Simulation summary

At the GGA-PBEsol level, As1 S4 Sc1 (I-4) (remark: doubtful: it relaxed to a cell whose proportions differ from the given one's by over 8%) shows a mh* (harmonic average over directions) of 1.034 m0.
At the HLE16 level, RbLiCdS2 (C2/m) shows a mh* (harmonic average over directions) of 1.357 m0.
At the GGA-PBEsol level, Bi2 Cd1 K4 (R-3m) (remark: doubtful) shows a mh* (harmonic average over directions) of 1.252 m0.
At the rVV10 level, a sheet of H4NI (P4/nmm) (1 layer) shows a mh* (harmonic average over directions) of 5.522 m0.
According to TM, Ba6SbAsCl2Br4 (I4/mmm) has a mh* (harmonic average over directions) of 0.335 m0 and an excess enthalpy over a mechanical mixture of P4/mmm Ba3AsClBr2 and P4/mmm Ba3SbClBr2 of -2.741 meV per atom.
According to rev-vdW-DF2, Cd4HgTe5 (I-4m2) has a mh* (harmonic average over directions) of 0.080 m0.
At the DFT-LDA level, Cu1 O1 Se1 Y1 (P4/nmm) shows a mh* (harmonic average over directions) of 0.511 m0.
At the SCAN+rVV10 level, N1 O1 Sb1 Th2 (I-4m2) shows a mh* (harmonic average over directions) of 0.291 m0.